Simulation summary

ScRhIn<sub>5</sub> in P4/mmm, tetragonal was studied in PBEsol, where its reflectance at 589 nm equals 58.53 %, its refractive index at 589 nm equals 3.389, its extinction coefficient at 589 nm equals 3.664, its refractive index at 193 nm equals 0.747 and its extinction coefficient at 193 nm equals 2.237.
RbKZnS in F-43m, cubic was studied in PBEsol, where its bulk modulus equals 19 GPa.
InWN3 in Pmc21 was studied in AM05, where its calculated smallest direct gap equals 1.060 eV.
Within r2SCAN-L, YbScRh<sub>2</sub>Te<sub>2</sub> in P-4m2, tetragonal ((001) biaxial strain, ε<sub>∥</sub> = +1%, ε<sub>⊥</sub> = 0) (remark: 4f levels left out) is found to have a calculated band gap of 0.00 eV.